Computed values

formula & symmetry & system & functional & work function Φ [eV] \\
\hline
PbMg(001) & Pmma, no. 51 & 10.7-Å-thick slab & LDA & 3.73 \\
niobium disilicide & - & (0001) surface slab, approx. thickness 9 Å, V instead of the outermost Nb & GGA-PBE & 4.21 \\
L12 Pd3Sn & Pm-3m & (111) surface, 9.3 Å film & RPBE & 4.56 \\
TaS2 & - & Bi substituting for Ta in a sheet, 1 in 12 & GGA-PBE & 5.14 \\